With PET-MAD-S 1.6 (machine-learned potential), we obtain for hexagonal RuMgAs [P-62m] a single-crystal elastic constant C44 of 66.56 GPa, a ν_VRH of 0.255, a polycrystalline longitudinal sound velocity of 5.642 km s⁻¹, a transverse acoustic velocity vT in polycrystalline form of 3.238 km s⁻¹ and a θD from the mean sound velocity of 428.6 K.
With DFT (PBEsol), we obtain for rhombohedral Hg2Cd3SeTe4 [R3m] a single-crystal elastic constant C44 of 12.12 GPa, a ν_VRH of 0.353, a polycrystalline longitudinal sound velocity of 3.042 km s⁻¹, a transverse acoustic velocity vT in polycrystalline form of 1.450 km s⁻¹ and a θD from the mean sound velocity of 151.2 K.
Calculations on tetragonal Zn2RuHf3 [P4/mmm] with MACE-MPA-0 (machine-learned potential) yield a single-crystal elastic constant C44 of 66.84 GPa, a ν_VRH of 0.318, a polycrystalline longitudinal sound velocity of 4.129 km s⁻¹, a transverse acoustic velocity vT in polycrystalline form of 2.131 km s⁻¹ and a θD from the mean sound velocity of 272.8 K.
With SevenNet-0 (machine-learned potential), we obtain for tetragonal ScSr2O3F [P4/nmm] a single-crystal elastic constant C44 of 34.34 GPa, a ν_VRH of 0.302, a polycrystalline longitudinal sound velocity of 5.777 km s⁻¹, a transverse acoustic velocity vT in polycrystalline form of 3.077 km s⁻¹ and a θD from the mean sound velocity of 410.1 K.
Calculations on PdNi4Cu4 [I4/mmm] with EAM (force field) yield a single-crystal elastic constant C44 of 89.49 GPa, a ν_VRH of 0.299, a polycrystalline longitudinal sound velocity of 4.741 km s⁻¹, a transverse acoustic velocity vT in polycrystalline form of 2.537 km s⁻¹ and a θD from the mean sound velocity of 371.0 K.
With DFT (PBEsol), we obtain for rhombohedral Cd8Sr4Ca3Ba [R3m] a single-crystal elastic constant C44 of 10.70 GPa, a frequency of the highest optical mode at Γ in the computed cell of 158.7 cm-1, a ν_VRH of 0.281, a polycrystalline longitudinal sound velocity of 2.679 km s⁻¹, a transverse acoustic velocity vT in polycrystalline form of 1.480 km s⁻¹ and a θD from the mean sound velocity of 150.8 K.
With PET-MAD-S 1.6 (machine-learned potential), we obtain for tetragonal LiKSe [P4/nmm] a single-crystal elastic constant C44 of 14.04 GPa, a ν_VRH of 0.239, a polycrystalline longitudinal sound velocity of 4.047 km s⁻¹, a transverse acoustic velocity vT in polycrystalline form of 2.371 km s⁻¹ and a θD from the mean sound velocity of 269.7 K.
Calculations on tetragonal BiAgF4 [P4/mmm] with r2SCAN meta-GGA yield a single-crystal elastic constant C44 of 16.95 GPa, a ν_VRH of 0.356, a polycrystalline longitudinal sound velocity of 4.022 km s⁻¹, a transverse acoustic velocity vT in polycrystalline form of 1.904 km s⁻¹ and a θD from the mean sound velocity of 257.6 K.
With SevenNet-l3i5 (machine-learned potential), we obtain for tetragonal GaAgMg2S4 [I-42m] a single-crystal elastic constant C44 of 24.41 GPa, a ν_VRH of 0.348, a polycrystalline longitudinal sound velocity of 4.987 km s⁻¹, a transverse acoustic velocity vT in polycrystalline form of 2.410 km s⁻¹ and a θD from the mean sound velocity of 285.4 K.
Calculations on Ti2TaMn [P4/mmm] with MACE-MPA-0 (machine-learned potential) yield a single-crystal elastic constant C44 of 57.69 GPa, a ν_VRH of 0.408, a polycrystalline longitudinal sound velocity of 4.971 km s⁻¹, a transverse acoustic velocity vT in polycrystalline form of 1.956 km s⁻¹ and a θD from the mean sound velocity of 266.0 K.
Calculations on rhombohedral InSbSnS [R3m] with PET-MAD-S 1.6 (machine-learned potential) yield a single-crystal elastic constant C44 of 16.76 GPa, a ν_VRH of 0.343, a polycrystalline longitudinal sound velocity of 3.036 km s⁻¹, a transverse acoustic velocity vT in polycrystalline form of 1.483 km s⁻¹ and a θD from the mean sound velocity of 158.1 K.
Calculations on tetragonal W4TiSi10 [I4/mmm] with PET-OMat-S (machine-learned potential) yield a single-crystal elastic constant C44 of 164.8 GPa and a ν_VRH of 0.202.